DFT results

Compound & System & Theory & Remark & Vertical level above valence band of Si (charge 0 to +1) [eV] & Relaxation energy after the vertical transition (charge 0 to +1) [eV] & Mass-weighted displacement ΔQ between the charge states (+1/0) [amu^½ Å] \\
\hline
H_i near the SiO₂/Si(001) interface in model 2 & 0.1 Å into the Si from interface 2, bonded to 2 Si at charge +1, bonded to 1 Si at charge -1 & HSE06 & one site in one model; includes a wider rearrangement of the stack; this method missed its lab check; includes rebonding & 0.01 & 0.94 & 14.5 \\